Computed values

According to SCAN+rVV10, Ag4In3Sb (No. 65) (remark: doubtful: it includes the strain energy of another functional's geometry) has a formation energy from the elements of 0.13 eV per atom.